crystal, symmetry, case, theory, remark, result
α-ThSi2-type SrSi2, -, "+1.5% (001) biaxial strain, out-of-plane dimension fixed", PET-OMAD-S (machine-learned potential), -, total energy per atom referenced to zero strain 3.470 meV atom⁻¹; average in-plane stress (tensile positive) 1.625 GPa
TiAl, "P4/nmm, no. 129", uniaxially strained by +2% along [110], RPBE, doubtful, total energy per atom referenced to zero strain 1.824 meV atom⁻¹
ordered Si0.5Ge0.5, "Ama2, no. 40", "[010] axis strained by +2%, remaining dimensions unchanged", PBE, -, "total energy per atom referenced to zero strain 3.769 meV atom⁻¹; uniaxial stress (+ tensile, − compressive) 2.515 GPa"
MnRuAs, P-62m, -1% biaxial strain in the (0001) plane, MACE-MPA-0 (machine-learned potential), -, total energy per atom referenced to zero strain 2.064 meV atom⁻¹; average in-plane stress (tensile positive) -2.286 GPa